{"compound": "monoclinic HfO2", "space_group": "P21/c", "system": "C on O's site next to Nb on Hf's site, charge -2, spin 1/2, on the O site with 4 Hf at a mean 2.20 Å, about C1 symmetry, nucleus: Hf with 6 O at 2.06 to 2.27 Å and 1 C at 2.20 Å, 3.43 Å from the atom with the most spin", "method": "r2SCAN on HSE06 geometries", "remark": "hardly checked against measurements for such a metal; the isotropic part lacks core polarization", "¹⁷⁷Hf Fermi contact hyperfine interaction [MHz]": 10.0, "¹⁷⁷Hf dipolar HFC A_dip (A∥ = A_iso + 2A_dip) [MHz]": -0.54}